Calculated properties

[r2SCAN with semicore states] a-InGaZnO (In:Ga:Zn = 1:4:1), O atom (bonded to 2 In and 1 Ga at 1.87 to 2.15 Å), quenched structure 5, no defects (remark: such values missed their lab check; a learned potential made the glass): quadrupole coupling C_Q of ¹⁷O = 6.93 MHz